Calculated properties

At the r2SCAN meta-GGA level, intermetallic MgPd$_2$Al (space group P4/mmm) shows a field gradient's asymmetry (Al) of 0.00, a quadrupole coupling size (Al) of 2.40 MHz and a highest NQR line (Al) of 0.721 MHz.

At the r2SCAN meta-GGA level, intermetallic CaCu$_2$Zn$_5$ (space group Immm) shows a quadrupole coupling size (Cu) of 6.32 MHz and a highest NQR line (Cu) of 3.16 MHz.

According to r2SCAN meta-GGA, intermetallic Zr$_3$AgZn$_2$ (space group P4/mmm) has an interband ε2 (3 eV) of 12 and an interband ε2 (5 eV) of 6.7.

According to r2SCAN+rVV10, BaPbSiS4 (space group P21/m) has an electrons per atom (filled shells, S 3p) of 4.9 and a band centre from the valence band top (filled shells, S 3p) of -1.85 eV.

According to r2SCAN meta-GGA, InSn5 (space group P-1) has a unscreened plasma energy of free electrons of 8.87 eV, a least unscreened plasma energy over polarisations of 8.13 eV, a lowest plasmon of 13.09 eV, a plasmonic quality −ε1/ε2 at 633 nm of 1.2, a sunlight absorbed by an opaque piece of 15 % and a daylight through a 10 nm film of 10 %.

At the r2SCAN meta-GGA level, intermetallic SrIn$_4$Sn$_4$ (space group P4$_2$/nmc) shows an energy of formation of -0.10 eV/atom.

According to r2SCAN meta-GGA, Sc6GeS4 (space group Cmcm) has an electrons per atom (filled shells, S 3p) of 4.7 and a band centre from the Fermi level (filled shells, S 3p) of -5.60 eV.

At the r2SCAN meta-GGA level, intermetallic Y$_3$CuSn$_2$ (space group Pnma) shows an electrons per atom (filled shells, Sn 5p) of 3.3 and a band centre from the Fermi level (filled shells, Sn 5p) of -2.16 eV.